Cd₃Cu₂Mn₃ (space group #71) / DFT (LDA) / density of states within about 0.2 eV of the Fermi energy: 0.782 states/eV per atom / spin polarization P close to the Fermi level: -53.84 % / largest on-site spin moment: 3.656 μB
Cr₂N₄VW (space group #156) / optB88-vdW (remark: doubtful: the average over energy may be far from the value at the Fermi level itself, and can even change the other way) / density of states within about 0.2 eV of the Fermi energy: 0.474 states/eV per atom
V5AuC2 (space group Immm) / DFT-r2SCAN / density of states within about 0.2 eV of the Fermi energy: 0.603 states/eV per atom
B₃Ir₂ (space group #194), using the Co₂B₃ cell parameters / r2SCAN+rVV10 / density of states within about 0.2 eV of the Fermi energy: 0.208 states/eV per atom
BaNa6Sb (space group R-3m) / WC / density of states within about 0.2 eV of the Fermi energy: 0.510 states/eV per atom
CrV2MoN4 (space group P-3m1), +2% biaxial strain in the (0001) plane / TPSS / density of states within about 0.2 eV of the Fermi energy: 0.390 states/eV per atom
Mo₄Nb₂W (space group #42), uniaxial [010] strain of +2.4% / DFT-r2SCAN / density of states within about 0.2 eV of the Fermi energy: 0.531 states/eV per atom / ΔE vs. the undeformed cell: 6.435 meV per atom / stress along the uniaxial loading direction (positive for tension): 5.263 GPa
CaCuO2 (space group Cmmm), at 4 GPa / DFT-PBEsol / density of states within about 0.2 eV of the Fermi energy: 0.267 states/eV per atom
NiTe₄Y₅ (space group #87), using the Y₅NiSe₄ cell parameters / DFT-r2SCAN / density of states within about 0.2 eV of the Fermi energy: 0.605 states/eV per atom / elastic modulus C11: -122.6 GPa / elastic modulus C12: 434.1 GPa / elastic modulus C13: 39.46 GPa / elastic modulus C33: 287.4 GPa / elastic modulus C44: 26.90 GPa
CoCu₃Ni₄ (space group #10), under biaxial strain of -1% in the (001) plane / DFT-r2SCAN / density of states within about 0.2 eV of the Fermi energy: 0.836 states/eV per atom / spin polarization P close to the Fermi level: -60.64 % / largest on-site spin moment: 1.984 μB
FeGaY (space group #129) / MS0 (remark: doubtful: the cells may be in different spin or electronic states, so their differences needn't come from the stated change) / density of states within about 0.2 eV of the Fermi energy: 0.493 states/eV per atom
ordered Hf₀.₅Zr₀.₅Co₂ (space group #216) / optB86b-vdW / density of states within about 0.2 eV of the Fermi energy: 1.303 states/eV per atom